Computed values

Task: estimate the r2SCAN+rVV10 result for La,V-codoped polar orthorhombic Hf0.5Zr0.5O2 (Pca2₁) with 9.38% La and 9.38% V on the cation sites (fully relaxed, one Hf13Zr13La3V3O64 special quasirandom structure (SQS), single-domain, x_1 along the long axis and x_3 along P, with P referenced to fluorite) (remark: the polar phase is strongly distorted).
Answer: clamped-ion elastic constant C33 418 GPa